Computed values

Task: estimate the rev-vdW-DF2 result for decomposition of adsorbed Co(CO)(NO) to adsorbed Co(CO) and adsorbed NO on Co/Si-terminated CoSi(100) (remark: an earlier saddle may be higher).
Answer: Co-O distance in the transition state (breaking bond) 2.56 Å, magnitude of the transition state's imaginary frequency (rigid slab) 79 cm-1, net Bader charge on the adsorbate in the transition state -0.67 e and zero-point correction to the forward barrier -0.03 eV

Q: What does rev-vdW-DF2 give for decomposition of adsorbed Co(CO)(NO) to adsorbed Co(NO) and adsorbed CO on Al/Co-terminated CoAl(110)?
A: The Co-O distance in the transition state (breaking bond) is 3.06 Å, the magnitude of the transition state's imaginary frequency (rigid slab) is 155 cm-1, the net Bader charge on the adsorbate in the transition state is -0.86 e and the zero-point correction to the forward barrier is -0.02 eV.

Q: What does rev-vdW-DF2 give for detachment of NO from surface-bound Co(NO), with both NO and Co staying adsorbed, on Co(0001)?
A: The Co-O distance in the transition state (breaking bond) is 2.67 Å, the magnitude of the transition state's imaginary frequency (rigid slab) is 70 cm-1, the net Bader charge on the adsorbate in the transition state is -0.55 e and the zero-point correction to the forward barrier is -0.01 eV.

Q: What does rev-vdW-DF2 give for the reaction Co(acac)3* → Co(acac)2* + acac* on Si-terminated CoSi2(111) (acac: acetylacetonate) (remark: DFT didn't follow the whole path)?
A: The Co-O distance in the transition state (breaking bond) is 1.91 Å, the magnitude of the transition state's imaginary frequency (rigid slab) is 39 cm-1, the net Bader charge on the adsorbate in the transition state is -0.11 e and the zero-point correction to the forward barrier is 0.01 eV.